DFT results

At the r2SCAN meta-GGA level, Mg3 S2 Te4 Zn3 in Cm shows a mean bond length at the Te site for 4-fold coordination of 2.714 Å.
As measured, unstrained BiSeBr (Pnma) has an optical gap of 1.54 eV (light polarised E perpendicular to c). According to HSE06+D3, BiSeBr in P63mc (+2.25% biaxial strain in the (0001) plane, other dimensions held) has a calculated energy gap of 1.9 eV.